DFT results

formula & symmetry & system & method & remark & result \\
\hline
Na$_3$PuV$_2$S$_6$ & C2/m & - & r2SCAN shifted to the HSE06 gap & - & direct absorption at 589 nm 37 per μm \\
CsOsRhP$_2$ & I$\bar{4}$m2 & - & DFT-r2SCAN & - & field gradient Vzz (Os) 17.5 ×10²¹ V/m²; field gradient's asymmetry (Os) 0.00 \\
P4/nmm PbBrF(001) on Pn-3m Cu2O(110) & - & - & r2SCAN+rVV10 with HSE06 band edges & this method missed its lab check & conduction offset (film less substrate) -1.60 eV \\
Sr2YSbO6 & P21/c & W on Sb's site & r2SCAN with HSE06 band edges & further charges may be stable & transition level above valence band (+1/0) 4.30 eV; transition level below conduction band (+1/0) 1.47 eV; transition level below conduction band (0/-1) 0.91 eV \\